Computed values

With PBEsol, we obtain for the (0001) surface of dhcp Al in P63/mmc (7.1 Å film) a mean distance to the nearest neighbour of 2.824 Å, a distance between the film's outermost nuclei of 4.703 Å and a shortest distance between two atoms of 2.824 Å.
Calculations on a (100) surface slab of SiO₂ (~8 Å thick, outermost O replaced by S) with LDA yield an electron affinity of 2.00 eV.